1. Sr2ZnP2 [Ibam], antisite P on the Zn sublattice, in the growth environment that most promotes this defect: r2SCAN+rVV10 with HSE06 band edges (remark: further charges may be stable) E_f(q = +3, E_F = E_VBM) 0.72 eV, E_f(q = +2, E_F = E_VBM) 1.03 eV, E_f(q = +1, E_F = E_VBM) 1.26 eV, E_f(q = 0, E_F = E_VBM) 2.00 eV, E_f(q = -1, E_F = E_VBM) 2.85 eV
2. NdBi2O4I [P4/mmm], Nd vacancy, in the growth that favours it most: r2SCAN with HSE06 band edges E_f(q = +2, E_F = E_VBM) 6.07 eV, E_f(q = +1, E_F = E_VBM) 6.21 eV, E_f(q = -2, E_F = E_VBM) 7.37 eV, E_f(q = -3, E_F = E_VBM) 7.95 eV
3. CaYCuTeSe2 [Cmcm], H in an interstitial position, in the growth environment that most promotes this defect: r2SCAN+rVV10 with HSE06 band edges (remark: further charges may be stable) E_f(q = +1, E_F = E_VBM) 1.30 eV, E_f(q = 0, E_F = E_VBM) 2.11 eV, E_f(q = -1, E_F = E_VBM) 2.83 eV
4. alpha-lithium aluminum hexafluoride, Li vacancy, lattice site 4a (0.13 0.65 0.49), growth environment most favourable for its incorporation: r2SCAN with HSE06 band edges (remark: further charges may be stable) E_f(q = 0, E_F = E_VBM) 0.71 eV, E_f(q = -1, E_F = E_VBM) 3.72 eV